Q: What does PBEsol give for PbHg$_{2}$Zn$_{2}$Se$_{5}$ (I$\bar{4}$m2, tetragonal)?
A: The electron effective mass is 0.10 m0.

Q: What does PBEsol give for ScBS$_{3}$ (C2/m, monoclinic)?
A: The mean atomic volume is 16 Å³/atom.

Task: estimate the BEEF-vdW result for MoZnAl$_{2}$ (I4/mmm, tetragonal).
Answer: formation energy from the elements -0.3 eV atom⁻¹

Task: estimate the vdW-DF-cx result for zinc metagermanate (Amm2, orthorhombic).
Answer: calculated bandgap energy 1.5 eV